Crystal & Space group & Theory & Result \\
\hline
magnesium scandium uranium oxide Mg$_{2}$ScUO$_{6}$ & R3, no. 146 & r2SCAN+U & energy above the ground-state hull 37 meV atom⁻¹; ρ 5.98 g cm⁻³ \\
K$_{2}$Pb(SO$_{4}$)$_{2}$ & R-3m, no. 166 & r2SCAN meta-GGA & K 3p orbital occupancy per atom 6.0; mean energy of the filled potassium 3p states measured from the valence band edge -11.20 eV; Pb 6s orbital occupancy per atom 1.9; mean energy of the filled lead 6s states measured from the valence band edge -4.94 eV; Pb 6p orbital occupancy per atom 0.8; mean energy of the filled lead 6p states measured from the valence band edge -3.90 eV \\
Zr10CuSn7 & P-31m & r2SCAN meta-GGA & electronic density of states N(E$_{F}$) with SO coupling 0.56 per eV per atom \\
AgSeF$_{6}$ & Fm-3m, no. 225 & r2SCAN meta-GGA & Re ε$_{r}$ at 633 nm wavelength -2.3; imaginary part of the dielectric constant at a wavelength of 633 nm 0.53 \\